Computed values

CuHgSI (Pna21) by DD-RSH-CAM => calculated largest energy gap near the Fermi level 2.260 eV, calculated energy separation between the highest filled and lowest empty states 2.260 eV
PtS4F (P-1), O_F, 1 of 4 replaced by DD-r2SCANH (remark: doubtful: a missing or small moment may come from starting with too little spin, or none) => calculated largest energy gap near the Fermi level 0.725 eV, calculated energy separation between the highest filled and lowest empty states 0.000 eV, cell spin magnetic moment 0.000 Bohr magnetons, maximum site-projected spin moment 0.000 Bohr magnetons
Ca2Au6Sb (P-3m1), (10-10) surface, 16.5 Å film by HISS (remark: doubtful: it includes the strain energy of another functional's geometry) => specific surface energy 0.8 J/m2
SrPtAs (P-6m2), (11-20) surface, 10.6 Å film by HSE06 => work function Φ 3.8 eV
Au6Ag2In (C2/m), (0 1 0)-oriented surface, d_slab = 8.3 Å by HSE06 => calculated electronic band gap 0.0 eV
Zr2Sn (P4/nmm) by WC => density of states within about 0.2 eV of the Fermi energy 0.789 states/eV per atom
Mg3TaTi2Os6 (Cmmm) by PBEsol => calculated electronic band gap 0.0 eV
Ba2AuN2 (C2/c), (0 1 0)-oriented surface, d_slab = 6.4 Å by r2SCAN => average nearest-neighbor distance 2.213 Å, slab thickness between the outermost nuclei 4.965 Å, minimum interatomic distance 1.231 Å
MgAgCl3 (R-3), (11-20)-oriented surface, d_slab = 13.0 Å by PBEsol => specific surface energy 0.2 J/m2
Y5Ir4Ni (P4/mmm) by BLYP (remark: doubtful: it includes the strain energy of another functional's geometry) => formation energy per atom -0.9 eV/atom
SrWO4 (C2/c), Lu_Sr, 1 of 4 replaced by HSE06 => calculated largest energy gap near the Fermi level 3.874 eV, calculated energy separation between the highest filled and lowest empty states 1.009 eV, cell spin magnetic moment 1 Bohr magnetons, maximum site-projected spin moment 0.684 Bohr magnetons
Ba2N2At (C2/c), (010) surface, 6.6 Å film by HISS (remark: doubtful: it includes the strain energy of another functional's geometry) => specific surface energy 0.3 J/m2
TaWMo2Se8 (Imm2), In substituting for Mo, 1 in 4 by HSE06+D3(BJ) (remark: doubtful: it includes the strain energy of another functional's geometry) => substitution energy 4.9 eV
In2Ga3Sb5 (I-4m2), (1 0 0)-oriented surface, d_slab = 8.9 Å by HSE06 => calculated min. direct gap 1.018 eV [experiment: bulk Ga0.6In0.4Sb (alloy, F-43m): band gap = 0.4 eV (polycrystal, 300 K, electrical and optical)]
Ta2W2S7Se (Cm), sheet, 1-layer-thick film by rVV10 (remark: doubtful) => ionization energy 5.9 eV
ScGe (P21/m) by PET-OMat-S (machine-learned potential) => isotropic shear modulus μ (Hill approximation) 59.46 GPa, E_VRH 145.8 GPa, νH 0.226, aggregate compressional wave velocity VP 5.773 km/s, polycrystalline transverse sound velocity 3.433 km/s, elastic-constant Debye temperature TD 421.5 K
Nb5Sn (Cmmm), (1 0 0)-oriented surface, d_slab = 9.2 Å by PBEsol => work function Φ 4.6 eV
MnCo3 (I4/mmm) by MEAM (force field) (remark: without LO-TO splitting) => top zone-centre optical mode 244 1/cm
In4N2AsSb (Pmm2), Te_As, 1 of 4 replaced by r2SCAN => density of states within about 0.4 eV of the Fermi energy 0.211 states/eV per atom
Fr4AuCl3 (Cmmm), neutral Fr vacancy (next to 1 Au and 5 Cl), 32-atom cell by HSE06 => calculated largest energy gap near the Fermi level 3.489 eV, calculated energy separation between the highest filled and lowest empty states 0.000 eV, cell spin magnetic moment 1 Bohr magnetons, maximum site-projected spin moment 0.322 Bohr magnetons
Pb3O4 (Pbam), Al substituting for Pb (site 1 of 2), 1 in 12 by r2SCAN (remark: doubtful) => a-axis lattice constant 6.890 Å
Ca2MgS3 (P-3m1), Sb_Mg, 1 of 4 replaced by PBEsol+D3(BJ) (remark: doubtful: the moment doesn't fit the electron count, so bands are partly filled on this k-mesh) => cell spin magnetic moment 0.610 Bohr magnetons, maximum site-projected spin moment 0.115 Bohr magnetons
ZrTeS4, Zr_Te⁰ in a sheet, relative to the pure elements, supercell of 36 atoms by PBEsol => E_f -4.8 eV
CaMgSc4O8 (R3m), Bi substituting for Ca, 1 in 4 by LDA (remark: doubtful: it includes the strain energy of another functional's geometry) => substitution energy 7.4 eV